Formula; Space group; System; Functional; Remark; Result
(100)-oriented CdZn₄SSe₄ surface; I4̄m2; 8.0 Å thick film; DFT-HSE06; -; ionization potential (IP) 6.23 eV
MnAlB; C2/m; neutral H interstitial, 36-atom cell; DFT-HSE06; -; "calculated widest gap in the density of states around EF 0.323 eV; calculated energy of the lowest unoccupied state relative to the highest occupied state 0.000 eV"
AuAg₂In intermetallic; P4/mmm; substitutional Hg on the In site, 1 of 8 replaced; DFT-PBEsol; -; substitutional energy 0.29 eV
AlB2; -; (10-11) film, about 10 Å thick; PBEsol+SOC; -; E_vac − EF 4.36 eV
Ca4Cu3Zn; Pmm2; neutral C interstitial, 32-atom cell, from the pure elements; DFT-HSE06; doubtful: it includes the strain energy of another functional's geometry; formation enthalpy 1.74 eV
(101̄1)-oriented triiron aluminide surface; P6₃/mmc; 9.0 Å thick film; DFT-HSE06; -; "density of states within about 0.2 eV of the Fermi energy 0.326 states/eV per atom; spin polarization near the Fermi level 3.50 %; largest on-site spin moment 3.097 μB"
magnesium metasilicate post-perovskite; -; substitutional Be on the Mg site, 1 of 6 replaced; DFT-PBEsol; -; substitutional energy 1.01 eV
W2Mo3S4Se6; Cm; sheet, 1 layer; r²SCAN+D3(BJ); -; energy of cleavage 0.45 J/m2
(0001)-oriented D024 ZrPt₃ surface; P6₃/mmc; 16.2 Å thick film; DFT-HSE06; -; density of states within about 0.2 eV of the Fermi energy 0.207 states/eV per atom
tantalum niobium molybdenum sulfide (Ta₃NbMoS₁₀); Cm; -; r²SCAN+D3(BJ); doubtful: the average over energy may be far from the value at the Fermi level itself, and can even change the other way; density of states within about 0.4 eV of the Fermi energy 0.516 states/eV per atom
MgAgBi intermetallic; P4/nmm; (001)-oriented surface, 13.7 Å thick film; DFT (LDA); doubtful: it includes the strain energy of another functional's geometry; surface energy σ 0.43 J/m2
niobium cobalt arsenide (Nb₄CoAs); P4/mcc; -; DFT-HSE06; -; density of states within about 0.4 eV of the Fermi energy 0.491 states/eV per atom
Mo₂Se₃Te; P2/m; -; EV93; -; hole effective mass (harmonic mean over directions) 1.337 m₀
VP₂O₇; P1; neutral vanadium antisite on the P site, 40 atoms per supercell; DFT-HSE06; -; "calculated widest gap in the density of states around EF 2.981 eV; calculated energy of the lowest unoccupied state relative to the highest occupied state 2.981 eV; total spin magnetic moment of the cell 4 μB; largest on-site spin moment 0.778 μB"
Sn₃Ge₄Se₂Te₅; Cm; substitutional S on the Te site (site 4 of 5), 6.67% S-doped; DFT-HSE06; -; "calculated widest gap in the density of states around EF 0.328 eV; calculated energy of the lowest unoccupied state relative to the highest occupied state 0.328 eV"
sodium platinum telluride (Na₂PtTe₂); Cmc2₁; -; DFT-PBEsol; -; electron effective mass m* 0.45 m₀